DFT results

Formula  Case  Method  Remark  Result
amorphous InGaZnO4  reaction Zn-O + HCl → Zn-Cl + H-O of one molecule with one Zn-O bond, at one 1.98 Å bond picked as typical, with the attacked Zn bonded to 4 O, and the leaving O to 3 Zn and 1 In at angles of 86°, 109° and 114° to the bond  PBE0-D3(BJ) on r2SCAN+rVV10 geometries  the same calculation in r2SCAN+rVV10 missed its lab check on reaction energies; a learned potential made the glass; other bonds change too; the search is unsure in glasses with a metal; the molecule falls apart with no barrier; the attacked bond doesn't fully break; includes a lasting rearrangement of the glass  reaction energy ΔE referenced to the isolated molecule and the bare glass, negative if favorable 0.62 eV
bond scission of adsorbed Al(CH2CHCH2)(CH3) that gives Al(CH3)* and CH2CHCH2* on the Al-terminated (100) surface of NiAl  -  RPBE//rev-vdW-DF2  this method puts whole depositions too far uphill  ΔE_rxn (species adsorbed separately) -1.22 eV
clean GaN(10-10) surface  etch step SOCl2(g) → Cl (on 1 Ga) + SOCl (on 1 Ga and 1 N) (SOCl2 breaking its S-Cl bond), in-plane cell area of 0.99 nm²  rev-vdW-DF2//r2SCAN+rVV10  not checked against measurements; a lower product lies off this path  E(product) − E(separated reactants) -3.42 eV
splitting of adsorbed SiH2I2 into adsorbed SiHI2 and one hydrogen adatom on Si-terminated Mo3Si(110) with silicon predeposited at an areal density of 8.9 atoms/nm²  A = 1.35 nm²  optB88-vdW//rev-vdW-DF2  not checked against measurements; an adsorbed state may be short-lived  ΔE_rxn (species adsorbed separately) -0.74 eV
β-phase Si3N4(0001) with mixed surface termination, 6.0 NH2 plus 6.0 NH per nm²  etch step (*N)2Si(OH)2 + H2O(g) + NH3(g) → (*N)Si(OH)3 + *NH + NH3(g) (H2O breaking the Si-N back bond, with NH3 as the proton's relay; once the site has reacted with 1 H2O; the site also has a dative bond to *NH2), cell area 1.50 nm²  r2SCAN+rVV10  not checked against measurements; other bonds change too  reaction energy from the separated reactants to the separated products -1.65 eV; reaction energy from the separated reactants to the separated products, at the best site found -1.68 eV; energy of reaction from the isolated reactants to the adsorbed products, without desorption -2.03 eV; desorption energy of the product molecule 0.38 eV
AlH(CH3)Cl* dissociating to Al(CH3)Cl* + H* on Al/Cu-terminated η2-CuAl(001) (b < c < a)  -  RPBE//rev-vdW-DF2  this method puts whole depositions too far uphill  ΔE_rxn (species adsorbed separately) 0.27 eV
α-cristobalite SiO2(101) surface with 4.9 single silanols/nm²  etch step (*O)3SiF + SF4(g) → (*O)2SiF2 + *OSF3 (SF4 breaking the Si-O back bond), in-plane cell area of 1.63 nm²  rev-vdW-DF2//r2SCAN+rVV10  not checked against measurements  ΔEr for the best of the sites examined (separated reactants to product) 0.28 eV
elementary step CHNC(CH3)NC* → CH3C(N)NC* + CH* on RuAl(110) with mixed Al/Ru termination  -  rev-vdW-DF2  not checked against measurements  ΔE_rxn (species adsorbed separately) -0.26 eV
OSG (SiCOH) with a Si-CH2-Si to Si-O-Si ratio of 1:3 (Si32C16O48H32 cell)  reaction Si-C + CH3OH → Si-OCH3 + H-C of one molecule with one Si-C bond, for one 1.86 Å Si–C bond selected for low transition-state energy, attacked Si coordinated by 3 O and 1 C, leaving C by 2 H and 2 Si, at 110°, 110° and 112° to the breaking bond  r2SCAN on r2SCAN+rVV10 geometries  the same calculation in r2SCAN+rVV10 missed its lab check on reaction energies; the glass is a bond-switching model  reaction energy ΔE referenced to the isolated molecule and the bare glass, negative if favorable -0.58 eV
otherwise saturated Cl/Si(001)-(2×1) surface  reaction F* + H* → HF(g) (recombinative desorption) at the two atoms of one dimer (Si-F and Ge-H), simulation cell of area 2.36 nm²  HSE06-D3(BJ)//r2SCAN+rVV10  not checked against measurements  energy of the separated products relative to the initial state 2.65 eV; reaction energy to the bound products, pre-desorption 2.33 eV; desorption energy of the gaseous byproduct 0.32 eV
otherwise H-covered Ge(001)-2×1  reaction B2H6(g) → BH3* + BH3(g) (dissociative adsorption; one BH3 stays on the B atom) at the two atoms of one dimer (bare Ge and bare B), 2.56 nm² cell  r2SCAN+rVV10  not checked against measurements  reaction energy from separated reactants to separated products 0.07 eV
reaction Cu(hfac)(vtms)* → Cu(hfac)* + vtms* on Al/Cu-terminated θ-CuAl2(101)  hfac: hexafluoroacetylacetonate, vtms: vinyltrimethylsilane, SiC5H12  rev-vdW-DF2  this method puts whole depositions too far uphill  ΔE_rxn (species adsorbed separately) -0.89 eV